Q: What does r2SCAN give for the Σ65 (810)[001] symmetric tilt grain boundary in fcc Rh (remark: not checked against measurements)?
A: The work of separation is 3.96 J/m².

Q: What does HSE06 give for a C–H defect pair (Cᵢ–Hᵢ) in diamond cubic silicon (charge 0, spin 1/2, about C1 symmetry, nucleus: Si with 1 C at 1.84 Å and 2 Si at 2.28 Å, with the most spin) (remark: the isotropic part lacks core polarization)?
A: The isotropic ²⁹Si hyperfine coupling a is -166 MHz and the axial ²⁹Si hyperfine coupling b (A∥ = a + 2b) is -48.1 MHz.

Q: What does HSE06 (partly with r2SCAN force constants) + T-matrix and Boltzmann transport give for an As dopant on a P site in 3C-gallium phosphide (uncharged) (remark: the same calculation in r2SCAN missed its lab check)?
A: The threshold defect concentration (lowering the lattice thermal conductivity at 300 K by 10%) is 1.3e+19 cm⁻³ and the threshold defect concentration (lowering the lattice thermal conductivity at 300 K by 50%) is 2.2e+20 cm⁻³.

Task: estimate the DD-RSH-CAM result for a Co dopant on a Pb site in tetragonal perovskite PTO.
Answer: distance from the Co atom to its nearest neighbour, O (charge +1) 1.82 Å, displacement of the Co atom from the lattice site (charge +1) 1.26 Å, distance from the Co atom to its nearest neighbour, O (charge 0) 2.02 Å, displacement of the Co atom from the lattice site (charge 0) 0.85 Å, distance from the Co atom to its nearest neighbour, O (charge -1) 2.01 Å and displacement of the Co atom from the lattice site (charge -1) 0.87 Å

Q: What does transition-state theory on r2SCAN+rVV10 give for (cyclopentadienyl)tris(dimethylamido)hafnium adsorbed on methylated amorphous SiO2 (a model of SiOCH), with 2.8 Si-CH3 and 1.4 OH per nm² (1.45 nm² cell, gas at 10 Pa) (remark: not checked against measurements; one patch of a glass that a learned potential made; the slab may have a lower form)?
A: The log10 of the equilibrium fractional coverage by the intact molecule, ignoring reactions (250 °C) is -6.7.

Task: estimate the HSE06 on r2SCAN geometries result for an O atom (bonded to 1 Ga and 3 Zn; 3.53 Å from the defect) at an O vacancy (charge 0; the missing O was bonded to 4 Zn; nearest metals Zn at 1.7 Å, Zn at 1.8 Å, Zn at 2.0 Å, Zn at 2.1 Å and Zn at 2.8 Å) in amorphous phase of In-Ga-Zn-O with 1:1:4 cation stoichiometry (remark: such values missed their lab check; a learned potential made the glass).
Answer: quadrupole coupling C_Q of ¹⁷O 1.80 MHz

Task: estimate the ωB97M-V without VV10//ωB97X-D3(BJ) result for gaseous RuCl2(NH2) (name: amidodichlororuthenium) (remark: not checked against measurements).
Answer: mean static electronic polarizability 11.7 Å³

Task: estimate the r2SCAN on HSE06 geometries result for a vacant La site in A-type lanthana (charge 0, spin 1/2, about C1 symmetry, nucleus: O with 1 O at 1.33 Å and 5 La at 2.78 to 2.91 Å, 1.33 Å from the atom with the most spin) (remark: a lower, rearranged state exists; the state is in doubt; in a test radical the isotropic part was over 25% off the all-electron value).
Answer: isotropic ¹⁷O hyperfine coupling a -49.8 MHz and axial ¹⁷O hyperfine coupling b (A∥ = a + 2b) -64.7 MHz

Q: What does ωB97M-V/SMD//B3LYP-D4 give for the bond-breaking attack of HF with H₃O⁺ on the Si–Si bond of the Si model cluster Si(SiH₃)F₂-SiH₃ in water (extra explicit H2O: 3, etchant: 1 mol/L, preassociated, mechanism: associative) (remark: this method missed its lab check)?
A: The gas-phase electronic part of the Gibbs energy barrier at 25 °C is 230.6 kJ/mol, the continuum solvation part of the Gibbs energy barrier at 25 °C is -192.6 kJ/mol, the zero-point part of the Gibbs energy barrier at 25 °C is 15.6 kJ/mol, the thermal enthalpy part of the Gibbs energy barrier at 25 °C is 0.5 kJ/mol and the entropic (-TΔS) part of the Gibbs energy barrier at 25 °C is 53.1 kJ/mol.

Q: What does DD-PBE0 on HSE06 geometries give for a P dopant on an O site in baddeleyite-type hafnia (charge +2, spin 1/2, on the O site with 3 Hf at a mean 2.08 Å, about C1 symmetry, nucleus: P with 1 O at 1.69 Å and 3 Hf at 2.50 to 2.82 Å, part of the defect and with the most spin) (remark: this charge is never the stable one; the isotropic part lacks core polarization)?
A: The isotropic ³¹P hyperfine coupling a is 222 MHz and the axial ³¹P hyperfine coupling b (A∥ = a + 2b) is 228 MHz.

Task: estimate the rev-vdW-DF2 result for NH₂(a) → NH(a) + H(a) on the Mo(111) facet (remark: not checked against measurements).
Answer: reaction energy (each species adsorbed separately) -0.28 eV

Task: estimate the r2SCAN+rVV10 result for the ligand transfer F* + SiHCl(CH3)2 → Cl* + SiHF(CH3)2, which hands Cl to a top Y atom (originally bonded to 8 F) on (010) facet of YF₃ (lateral cell area of 1.66 nm²) (remark: not checked against measurements).
Answer: adsorption energy before reaction (negative if bound) -0.62 eV, reaction energy (from the separated reactants to the separated products) -0.27 eV, reaction energy (from the separated reactants to the adsorbed products, before desorption) -1.05 eV and desorption energy of the gaseous product 0.78 eV

Q: What does r2SCAN+rVV10 give for tricarbonyl(1,3-cyclohexadiene)ruthenium adsorbed on a full inhibitor layer of butanethiol (bound by BuSH → C4H9S* + ½ H2; 5.6 per nm²), less one molecule per cell, on clean TiN(100) surface (lateral cell area: 1.78 nm²) (remark: not checked against measurements; the reference layer relaxed to a lower form)?
A: The molecular adsorption energy (negative if bound) is -0.49 eV.

Task: estimate the ωB97M-V/C-PCM//B3LYP-D4 result for aqueous Y-O scission with H₂O₂ as the etching species (no O-O cleavage, Y(OH)₂(H₂O)-OY(OH)₂(H₂O) cluster for Y₂O₃) (3 added explicit waters, c(etchant) = 1 mol/L, via initial addition of the new group to the metal) (remark: this method missed its lab check; includes the metal's uptake of water; the metal may hold too few waters; forms with a further bridge, which can be much lower, were left out).
Answer: Gibbs energy of the product complex relative to the separated reactants (25 °C) -65.9 kJ/mol

Q: What does PBEsol give for Ca-doped monoclinic ZrO₂ (P21/c) with Ca on 6.25% of cation sites and charge-compensating vacancies on 3.12% of O sites (film constrained in plane to the (111) net of the polar phase, biaxially strained by +2%, own lowest-energy orientation, alloy modeled by one Zr₃₀Ca₂O₆₂ SQS) (remark: not checked against measurements)?
A: The shortest edge of the pseudocubic cell is 4.999 Å, the middle edge of the pseudocubic cell is 5.138 Å and the longest edge of the pseudocubic cell is 5.330 Å.

Q: What does RPBE//r2SCAN+rVV10 give for the reaction N-SiH2Cl* + NH3 → N-SiH2(NH2)* + HCl (co-reactant's ligand exchange; following N-H* + SiH2Cl2 → N-SiH2Cl* + HCl; the grafted Si is bonded to one NH of the surface) on β-Si₃N₄(0001) terminated with 6.0 NH₂ and 6.0 NH groups per nm² (1.50 nm² slab cell) (remark: r2SCAN+rVV10 missed its lab check on barriers)?
A: The activation barrier (from the adsorbed state) is 0.59 eV, the transition-state energy (relative to the separated reactants) is 0.58 eV, the reverse barrier (from an intermediate) is 0.10 eV and the overall barrier (largest rise from any state to a later one, desorption included) is 0.73 eV.

Task: estimate the r2SCAN+rVV10//rev-vdW-DF2 result for AlBrI₂ adsorbed on the (110) facet of Al₃Ti with Al as the terminating layer (remark: the same calculation in rev-vdW-DF2 missed its lab check).
Answer: adsorption energy (negative if bound) -2.41 eV and formation energy (against Al(s), HBr(g), HI(g) and H2(g)) -5.35 eV

Task: estimate the HSE06 on r2SCAN+rVV10 geometries result for Fe-for-Ga substitution at the (10-10) 180° domain wall of wurtzite-structure GaN (inversion boundary IDB* with zigzag structure, defect with q = 0, periodic wall area 99 Å² per defect, wall moved without bending) (remark: not checked against measurements).
Answer: barrier for the wall to step through the defect (easier direction) 3.248 eV, barrier for the wall to step through the defect (harder direction) 3.305 eV, highest overall climb for the wall to pass the defect (easier direction) 3.492 eV, highest overall climb for the wall to pass the defect (harder direction) 3.497 eV and barrier for the same area of wall without the defect 3.425 eV

Q: What does LAK on r2SCAN geometries give for an O atom (neighbours Zn at 1.90 Å (which has 4 O), In at 2.05 Å (4 O), In at 2.10 Å (5 O); 2.63 Å from the defect) at interstitial H (charge 0; as H on metal; nearest metals In at 1.8 Å, Ga at 3.0 Å, Ga at 3.6 Å, Zn at 3.6 Å and Zn at 4.3 Å) in amorphous InGaZnO4 of low density (4.75 g/cm³) (remark: a learned potential made the glass; the structure isn't a minimum in HSE06; this form is never the stable one in HSE06)?
A: The net s spin on the atom (in its PAW sphere) is 0.004 electrons and the net p spin on the atom (in its PAW sphere) is 0.155 electrons.

Task: estimate the r2SCAN+rVV10 result for vacancy-compensated Si-doped rocksalt GaN (Si on 18.8% and vacancies on 6.25% of all cation sites) (stress-free, Ga₃₆Si₉N₄₈ SQS supercell, one configuration) (remark: this method missed its lab check).
Answer: energy relative to the wurtzite phase 739.3 meV per formula unit

Task: estimate the RPBE on r2SCAN geometries result for one impact of a neutral 4 eV Xe atom on bare (111) face of Pt (incident axis tilted 45° from the surface normal, two top-layer Pt atoms 0.97 and 1.34 Å off axis, slab T = 0 K, at the time step of largest force on the projectile) (remark: not checked against measurements; one trajectory, not a mean).
Answer: potential energy (relative to the slab at rest and the projectile far away) 2.37 eV

Q: What does ωB97M-V without VV10//ωB97X-D3(BJ) give for gaseous iBu (name: isobutyl radical) (remark: not checked against measurements)?
A: The mean static electronic polarizability is 7.99 Å³.

Task: estimate the DD-r2SCAN + one-dimensional multiphonon theory with HSE06 coupling result for a Pt dopant on a Hf site in ordered Hf₀.₅Zr₀.₅O₂ (Pc, monoclinic) (total spin moment of 0 μB in the -2 charge state and 1 μB in the -3 charge state, with a metastable structure in the -3 charge state) (remark: one charge is never the lowest (negative U); such values missed their lab check badly, and real capture can be far faster).
Answer: direct multiphonon capture cross-section at 300 K (electron capture at charge -2) 2.2e-18 cm²

Q: What does transition-state theory on ωB97M-V//r2SCAN+rVV10 give for the reaction [C4H10O3P]H* + MoO2Cl2 → [C4H10O3P]MoO2Cl* + HCl at a full inhibitor layer of butylphosphonic acid (bound by BuPO3H2 + OH* → PC4H10O3* + H2O; 4.5 per nm²) on hydroxylated monoclinic ZrO2(-111), with 4.5 bridging OH per nm² (1.33 nm² cell, gas at 10 Pa) (remark: not checked against measurements; an unconfirmed saddle; the reference layer relaxed to a lower form; with estimated vibrations)?
A: The Arrhenius activation energy of the reaction from the adsorbed state (400 °C) is 0.69 eV, the log10 of the rate constant of the reaction from the adsorbed state in s⁻¹ (400 °C) is 7.3 and the log10 of the reaction probability per collision (400 °C) is -6.0.